Computed values

Cu16B16OSe31 (P2) by r²SCANh -> heat of formation -0.26 eV per atom
rhombohedral Ge6 Si1 Te7 (R-3) by r²SCAN+rVV10 -> heat of formation -0.04 eV per atom
cubic Au1 Cu4 Th1 (F-43m) by r2SCAN meta-GGA -> heat of formation -0.30 eV per atom
orthorhombic Mn1 Si1 Th1 (Pnma) by r2SCAN meta-GGA -> heat of formation -0.56 eV per atom
monoclinic In5 Mg6 Zn1 (P2/m) by r2SCAN meta-GGA -> heat of formation -0.11 eV per atom
rhombohedral Mn2 O6 Sc1 Ta1 (R3) by r²SCAN+U -> heat of formation -2.94 eV per atom
orthorhombic Ge3 La1 (Cmcm) by r2SCAN meta-GGA -> heat of formation -0.49 eV per atom
trigonal Ba3 Hf2 N28 Si16 Y2 (P3m1) by r2SCAN meta-GGA -> heat of formation -1.42 eV per atom